Simulation summary

Task: estimate the r²SCAN result for tetragonal SrIr4Zn8(101) surface [I4/mmm].
Answer: surface energy per unit area 1.47 J m-2

Q: What does r²SCAN give for trigonal Hf10Ge7(10-10) surface [P-31m]?
A: The surface energy per unit area is 1.84 J m-2.

Q: What does r²SCAN give for monoclinic AlIr2O6(021) surface [C2/m]?
A: The surface energy per unit area is 2.00 J m-2.

Q: What does r²SCAN give for triclinic TiV47Ga15BC16(010) surface [P1]?
A: The surface energy per unit area is 2.52 J m-2.